Calculated properties

According to r²SCAN+rVV10, F2 adsorbed on Mo(110)-(2×1)-O with 0.5 ML O in threefold hollows (coverage 0.89 per nm², reacted: split into 2 × F (on Mo), 1 F-F bond opened) has a shortest adsorbate–surface F–Mo distance of 2.11 Å.